Computed values

* Ir(acac)(CO)2* on Ir(211) with 5.5 H per nm² preadsorbed, 1.82 nm² cell, acac: acetylacetonate: rev-vdW-DF2 (remark: an adsorbed state may be short-lived) net Bader charge on the adsorbate -0.17 e, work function change on adsorption -0.70 eV, highest harmonic wavenumber of the adsorbate 3064 cm-1
* amorphous indium zinc oxide with an atomic In:Zn ratio of 2:1, O atom (bonded to 1 In and 3 Zn; 2.74 Å from the defect) at an O vacancy holding one H (charge +1; as H on metal; the missing O was bonded to 1 In and 2 Zn; nearest metals Zn at 1.9 Å, In at 1.9 Å, Zn at 2.4 Å, In at 3.4 Å and In at 3.5 Å): r²SCAN (remark: not checked against measurements; a learned potential made the glass; without the cell's charged background, about 0.2 eV higher per unit of positive charge; with the core hole its sign may differ) initial-state O 1s binding-energy shift (relative to its element's mean in the defect-free film) -0.13 eV, initial-state O 1s binding-energy shift (relative to the same atom without the defect) 0.17 eV
* amorphous gallium zinc oxide with an atomic Ga:Zn ratio of 1:2, Ga atom (bonded to 4 O; 3.44 Å from the defect) at interstitial H (charge -1; as H on metal; nearest metals Ga at 1.6 Å, Ga at 2.4 Å, Zn at 3.0 Å, Zn at 3.2 Å and Zn at 3.3 Å): HSE06 on r2SCAN geometries (remark: such values missed their lab check; a learned potential made the glass; usually not the lowest form at this charge; includes a lasting rearrangement of the glass) quadrupole coupling C_Q of ⁷¹Ga 28.8 MHz
* wurtzite ZnO with Zr on 2.08% of the cation sites and compensating vacancies on 2.08% of the cation sites, stress-free, one quasi-random Zn46ZrO48 cell, lowest unconstrained path found for polarization reversal in 48 formula units: r2SCAN+rVV10 (remark: not checked against measurements) switching barrier 56.1 meV per formula unit
* beta-silicon nitride, magnesium on the silicon site adjacent to boron on the silicon site, charge -2, spin 1/2, about Cs symmetry, nucleus: Si with 4 N at 1.73 to 1.77 Å, 3.19 Å from the atom with the most spin, mean of 2 alike: PBEsol on HSE06 geometries (remark: the isotropic part lacks core polarization) isotropic ²⁹Si hyperfine coupling a 3.74 MHz, axial ²⁹Si hyperfine coupling b (A∥ = a + 2b) -0.61 MHz
* H_i defect in amorphous In-Ga-Zn oxide, cation ratio In:Ga:Zn = 2:1:1, 171-atom cell, configuration 6: HSE06 (relaxed in HSE06) + transition-state theory with r2SCAN prefactors (remark: a learned potential made the glass; the activation energy is too high, to judge by measurements) log10 of the diffusivity's Arrhenius prefactor in cm²/s (charge +1, 100 to 400 °C) -1.7
* ScF3(100) at its fivefold site, reaction Sc* + 3 F* + CF3COOH(g) → Sc vacancy + ScF2(CF3COO)(g) + HF(g) at a top Sc atom (originally bonded to 5 F), 1.62 nm² cell: HSE06-D3(BJ)//r2SCAN+rVV10 (remark: r2SCAN+rVV10 missed its lab check on which materials etch; includes a rearrangement of the surface; the vacancy's form may be peculiar to r2SCAN+rVV10) overall reaction energy per atom removed 5.48 eV
* bare Re(0001) surface, ordered monolayer of the thiol C10H5F17S (R-SH → RS* + ½ H2, R = 1H,1H,2H,2H-perfluorodecyl), coverage 2.54 molecules nm⁻², 1 per surface cell: r2SCAN+rVV10 on rev-vdW-DF2 geometries (remark: not checked against measurements) reaction energy per molecule (from the uncoated surface and the gas, negative if favourable) -2.97 eV, work function of the uncoated surface 5.18 eV
* Cu2Al3 in P-3m1, No. 164, substrate-free layer, 1.23 nm thick, parallel to the (11-20) plane, 6-monolayer film, J ∥ [1-100], 300 K: RPBE on rescaled r2SCAN geometries (remark: not checked against measurements) ballistic conductance per width 8.10 G₀/nm, ballistic conductance per cross-sectional area 0.501 ×10¹⁵ S/m², ratio to the bulk's ballistic conductance per area 0.810, ratio to the bulk's conductivity (at the same constant relaxation time) 0.629
* Si(100)-(2×1), with one H on each dimer atom, reaction Si-H* + InCl3 → Si-InCl2* + HCl (ligand exchange on a hydrogen-ended surface), 1.18 nm² cell: transition-state theory on r2SCAN+rVV10 (remark: not checked against measurements; a higher saddle may lie on the way; other bonds change too) log10 of the rate constant of crossing the barrier in s⁻¹ (from the adsorbed state, 300 °C) 4.3, log10 of the rate constant of crossing the barrier in s⁻¹ (from the adsorbed state, 400 °C) 5.6
* amorphous SiO2 with 2.1 OSiMe3/nm² and 2.1 OH/nm², one impact of a neutral 25 eV Ar atom, 0° incidence, line of flight 1.65 Å from H located 1.5 Å above the top and 0.92 Å from O located 1.2 Å under the top, surface temperature 0 K, at the frame of greatest force on the projectile: RPBE on r2SCAN geometries (remark: not checked against measurements; one trajectory, not a mean; a learned potential made the glass) potential energy (relative to the slab at rest and the projectile far away) 7.57 eV
* HfO2 in Pca21, Sc on Hf's site next to interstitial H, charge 0, C1 symmetry: r²SCAN bond length H-O (at the defect) 0.971 Å, distance H···O (to the nearest acceptor that the defect's H faces) 2.05 Å, net spin moment 0 μB